DFT results

Task: estimate the DFT-r2SCAN result for the NbCrGe (10-10) surface (space group P-62m) (5.8 Å thick layer) (remark: doubtful).
Answer: WF 4.32 eV

Q: What does DFT-PBEsol give for the IrCoSi₂ (100) surface (space group P2₁) (9.1 Å thick layer)?
A: The WF is 4.88 eV.

Task: estimate the DFT-PBEsol result for the Co₂GeSi (100) surface (space group P2₁) (9.0 Å thick layer).
Answer: WF 4.59 eV

Q: What does DFT-PBEsol give for the Ti₃NbN₄ (110) surface (space group P4/mmm) (6.5 Å thick layer)?
A: The WF is 2.86 eV.

Q: What does r²SCAN+SOC give for the (100) surface of TiRuO4 (space group P-421m) (7.0 Å film)?
A: The WF is 6.60 eV.

Task: estimate the r²SCAN+D3(BJ) result for the (10-10) surface of SnGe (space group P-3m1) (11.1 Å film, hydrogen-capped).
Answer: WF 4.31 eV

Q: What does DFT-PBEsol give for a slab model of the (110) surface of sodium bismuthide (thickness: approx. 13 Å)?
A: The WF is 3.47 eV.

Q: What does PW91 give for the ZrTiSi₂ (010) surface (space group P2₁/m) (3.7 Å thick layer)?
A: The WF is 4.02 eV.

Q: What does PBE+D3(BJ) give for a sheet of TiSTe (space group P3m1) (3 layers) (remark: doubtful)?
A: The WF is 4.58 eV.

Task: estimate the DFT-r2SCAN result for the (100) surface of TiCoNiSi6 (space group I4mm) (5.4 Å film).
Answer: WF 4.69 eV

Task: estimate the DFT-PBE result for the NbMnB₂ (010) surface (space group Amm2) (6.4 Å thick layer).
Answer: WF 4.40 eV

Task: estimate the r²SCAN+rVV10 result for the beta-tin (001) surface (space group I4₁/amd) (8.7 Å thick layer) (remark: doubtful).
Answer: WF 4.12 eV
As measured, Sn (β (white tin), I41/amd) has a work function of 4.3 eV (photoelectric).

Q: What does DFT-PBEsol give for the (11-20) surface of RuRh (space group P-6m2) (8.1 Å film)?
A: The WF is 4.64 eV.

Q: What does DFT-PBE give for Sb substituting for S in a sheet of GeS (6.25% Sb)?
A: The WF is 4.46 eV.

Task: estimate the PW91 result for the ε-FeSi-type nickel monosilicide (001) surface (6.7 Å thick layer).
Answer: WF 4.54 eV
As measured, NiSi (Pnma) has a work function of 4.84 eV.

Task: estimate the rev-vdW-DF2 result for a 2D form of MoReSe₄ (space group Cm) (1 layer thick).
Answer: WF 4.56 eV